Calculated properties

amorphous Ga-Zn mixed oxide with a molar Ga-to-Zn ratio of 2:1, O atom (neighbours Ga at 1.90 Å (which has 4 O), Ga at 1.94 Å (4 O), Zn at 2.00 Å (4 O); 1.95 Å from the defect) at an O vacancy (charge +2; the missing O was bonded to 2 Ga and 1 Zn; nearest metals Zn at 1.8 Å, Ga at 2.1 Å, Ga at 2.6 Å, Zn at 3.0 Å and Ga at 3.3 Å), smeared by 1 eV, energy axis anchored to the peak position measured for ZnO
functional: r2SCAN with half a core hole
remark: not checked against measurements; a learned potential made the glass
peak cross-section of the O K-edge absorption (1st of 3 peaks): 1.58 Mb
peak cross-section of the O K-edge absorption (2nd of 3 peaks): 0.92 Mb
peak cross-section of the O K-edge absorption (3rd of 3 peaks): 0.51 Mb

amorphous In-Ga-Zn oxide (In:Ga:Zn = 1:1:4), O atom (neighbours Zn at 1.89 Å (which has 4 O), Zn at 1.94 Å (4 O), Zn at 1.95 Å (4 O)), defect-free, quenched sample 6, 1 eV broadening, energy scale calibrated to ZnO's measured peak
functional: r2SCAN with half a core hole
remark: not checked against measurements; a learned potential made the glass
peak cross-section of the O K-edge absorption (1st of 4 peaks): 1.04 Mb
peak cross-section of the O K-edge absorption (2nd of 4 peaks): 0.99 Mb
peak cross-section of the O K-edge absorption (3rd of 4 peaks): 0.60 Mb
peak cross-section of the O K-edge absorption (4th of 4 peaks): 0.53 Mb

amorphous In-Ga mixed oxide with a molar In-to-Ga ratio of 1:5, O atom (neighbours Ga at 1.84 Å (which has 4 O), Ga at 1.84 Å (4 O), Ga at 1.96 Å (5 O); 2.37 Å from the defect) at an O vacancy (charge +2; the missing O was bonded to 3 Ga; nearest metals Ga at 2.1 Å, Ga at 2.3 Å, Ga at 2.7 Å, Ga at 2.7 Å and Ga at 3.8 Å), smeared by 1 eV, energy axis anchored to the peak position measured for ZnO
functional: r2SCAN with a full core hole
remark: not checked against measurements; a learned potential made the glass
peak cross-section of the O K-edge absorption (1st of 2 peaks): 1.29 Mb
peak cross-section of the O K-edge absorption (2nd of 2 peaks): 0.68 Mb

amorphous indium gallium zinc oxide with an atomic ratio of In:Ga:Zn = 1:3:2, O atom (neighbours Ga at 1.91 Å (which has 4 O), Zn at 1.96 Å (4 O), Zn at 2.11 Å (4 O), In at 2.20 Å (5 O); 2.18 Å from the defect) at an O vacancy (charge +2; the missing O was bonded to 3 Ga and 1 Zn; nearest metals Ga at 2.1 Å, Ga at 2.3 Å, Ga at 2.3 Å, Zn at 2.4 Å and Ga at 3.0 Å), smeared by 1 eV, energy axis anchored to the peak position measured for ZnO
functional: r2SCAN with half a core hole
remark: not checked against measurements; a learned potential made the glass
peak cross-section of the O K-edge absorption (1st of 2 peaks): 1.17 Mb
peak cross-section of the O K-edge absorption (2nd of 2 peaks): 0.71 Mb